Calculated properties

Task: estimate the DFT-r2SCAN result for F1 K1 Nb2 O6 Sr1 (space group Immm, No. 71).
Answer: strongest infrared line 573 cm-1, strongest infrared line's intensity 2431 km/mol, total infrared intensity 12920 km/mol and highest polar longitudinal frequency 948 cm-1